First-principles data

| Compound | System | Theory | Remark | Bond length O-H [Å] | Bond length O-Si [Å] | Bond length O-Ta (to the adsorbate) [Å] | Hydrogen-bond length from H to its acceptor (donated to O) [Å] |
|---|---|---|---|---|---|---|---|
| non-crystalline SiO2 carrying 4.1 OH per nm² of surface | surface O atom (bonded to H and Si, and to Ta of the adsorbate; donating an H bond to O; 0.1 Å below the adsorbate-free surface's top heavy atom) beside intact adsorbed TaCl5, adsorbed at a surface density of 0.69 × 10¹⁴ per cm² | r²SCAN+rVV10 | one small patch, and a learned potential made the glass; the surface is metastable, as it has a lower form | 1.02 | 1.65 | 2.24 | 1.51 |